First-principles data

Sb on the Si site at the tetragonal MoSi2(110)/N-terminated wurtzite AlN(000-1) coincidence interface, Γ = 1/0.71 atoms/nm², 4:9 interface supercell, twisted by 0.1°, AlN lattice strained -2.8% and -3.1% | r2SCAN (remark: not checked against measurements; an idealized interface, with no sites tried inside the AlN; may depend strongly on the coverage; the conductor would break within itself first; the fracture surfaces are metastable) | substitutional-solute segregation energy to the MoSi2 fracture surface from bulk MoSi2 (negative for favorable segregation): -3.20 eV